BaSnHgO2Cl2 (Cm) (on the lattice of SnPbHgO2Cl2) was studied in DD-r2SCANH, where its calculated bandgap equals 4.07 eV. Within r2SCAN+SOC, NaYIn2Cl6 (R3) (on the lattice of NaScIn2Cl6) is found to have a calculated bandgap of 3.75 eV. Within HSE06, Sc<sub>3</sub>As<sub>2</sub>S (P-3m1, trigonal) (biaxially strained by +1.2% in the (0001) plane) is found to have a calculated bandgap of 0.00 eV. Within mBEEF, rocksalt SrO (Fm-3m, cubic) (+2.25% strain along [001], no Poisson relaxation) is found to have a calculated bandgap of 3.99 eV. As measured, unstrained SrO (Fm-3m) has a band gap of 5.8 eV. ThSi2-type YSi<sub>2</sub> was studied in HSE06, where its calculated bandgap equals 0.00 eV. In experiments on YSi2 (phase not stated), the band gap is 0 eV (metallic, no gap). Within MS0, LaRh<sub>2</sub>Si<sub>2</sub>C (I4/mmm, tetragonal) (using the LaRh<sub>2</sub>Si<sub>2</sub>N cell parameters) is found to have a calculated bandgap of 0.00 eV. Within HSE06, Ga<sub>2</sub>Al<sub>2</sub>PN<sub>3</sub> (Pmm2, orthorhombic) is found to have a calculated bandgap of 0.56 eV. Within HSEsol, Ti2N (P-3m1) is found to have a calculated bandgap of 0.00 eV. Within AM05, ordered Ga<sub>0.8</sub>Al<sub>0.2</sub>P<sub>0.6</sub>As<sub>0.4</sub> (R3m, rhombohedral) (biaxially strained by -3% in the (10-10) plane) is found to have a calculated bandgap of 0.95 eV. Within MGGAC, ordered Rb<sub>1.25</sub>Li<sub>0.75</sub>O (P-43m, cubic) is found to have a calculated bandgap of 2.27 eV. Ba<sub>2</sub>TiSnS<sub>6</sub> (R-3, rhombohedral) was studied in MS2, where its calculated bandgap equals 0.66 eV. Within DSH+SOC, LuTaN<sub>2</sub>O (Ima2, orthorhombic) is found to have a calculated bandgap of 2.17 eV. Within HSE06, AuSeH (P-1) is found to have a calculated bandgap of 0.00 eV. ordered Hg<sub>0.25</sub>Zn<sub>0.75</sub>Se<sub>0.5</sub>Te<sub>0.5</sub> (Cm, monoclinic) was studied in DD-r2SCANH, where its calculated bandgap equals 1.14 eV. Within vdW-DF2, GaAlB2P4 (Amm2) (-3% biaxial strain in the (001) plane, other dimensions held) is found to have a calculated bandgap of 0.91 eV. Within HSE06, In<sub>3</sub>Ga<sub>3</sub>Sb<sub>2</sub>P<sub>4</sub> (Cm, monoclinic) (biaxially strained by +1.6% in the (001) plane) is found to have a calculated bandgap of 0.70 eV. Ir2CuZn4 (Cmmm) was studied in HSE06, where its calculated bandgap equals 0.00 eV. Zn<sub>4</sub>Hg<sub>2</sub>Se<sub>4</sub>TeS (Cm, monoclinic) was studied in rMS-RPBEl (remark: doubtful: the gap is so narrow that the bands may be crossed or inverted), where its calculated bandgap equals 0.03 eV. Within SCAN+rVV10, cubic double perovskite Sr<sub>2</sub>AlTaO<sub>6</sub> is found to have a calculated bandgap of 4.10 eV. RbCsPtC<sub>2</sub> (P3m1, trigonal) was studied in rSCAN, where its calculated bandgap equals 1.37 eV. ordered In<sub>0.25</sub>Al<sub>0.75</sub>Sb<sub>0.5</sub>As<sub>0.5</sub> (P3m1, trigonal) was studied in GGA-PBEsol, where its calculated bandgap equals 0.00 eV. PtAl7 (C2/m) was studied in TM, where its calculated bandgap equals 0.00 eV. Within HSE06, CsRbCdCa2O4 (Cm) is found to have a calculated bandgap of 2.85 eV. β-Sn (I41/amd) (+1% biaxial strain in the (110) plane) was studied in r²SCAN, where its calculated bandgap equals 0.00 eV. In experiments on unstrained Sn (I41/amd), the band gap is 0 eV (a metal, no gap). Within HSE06, PbNb<sub>2</sub>GaSb<sub>2</sub> (P-4m2, tetragonal) (using the GeNb<sub>2</sub>GaSb<sub>2</sub> cell parameters) is found to have a calculated bandgap of 0.00 eV. ordered PdTeI<sub>1.5</sub>Br<sub>0.5</sub> (Pm, monoclinic) was studied in GAM, where its calculated bandgap equals 0.00 eV. GaNbO<sub>4</sub> (I-4, tetragonal) (using the GaVO<sub>4</sub> cell parameters) was studied in HSE12, where its calculated bandgap equals 6.97 eV. Within optB88-vdW, ferroelectric LiNbO<sub>3</sub> (R3c, rhombohedral) (biaxially strained by -1% in the (0001) plane) is found to have a calculated bandgap of 3.61 eV. Experiment gives unstrained LiNbO3 (ferroelectric, R3c) an optical gap of 3.78 eV (direct, optical absorption). ZnSiS<sub>3</sub> (R-3, rhombohedral) was studied in HSE06+D3, where its calculated bandgap equals 2.75 eV. CsZn2GaSe4 (I222) was studied in LDA, where its calculated bandgap equals 1.48 eV. Si<sub>3</sub>Ge<sub>2</sub>Sn (I-4m2, tetragonal) was studied in B3LYP, where its calculated bandgap equals 1.35 eV. Within r2SCAN+SOC, VNbP<sub>2</sub> (P-3m1, trigonal) is found to have a calculated bandgap of 0.00 eV.